{"compound": "rutile stannic oxide", "system": "nitrogen dopant on an oxygen site, charge 0, spin 1/2, about C2v symmetry, nucleus: Sn with 6 O at 2.04 to 2.07 Å, 4.7 Å from the atom with the most spin", "method": "PBEsol on HSE06 geometries", "remark": "the isotropic part lacks core polarization", "isotropic ¹¹⁹Sn hyperfine coupling a [MHz]": 33.8, "axial ¹¹⁹Sn hyperfine coupling b (A∥ = a + 2b) [MHz]": 0.61}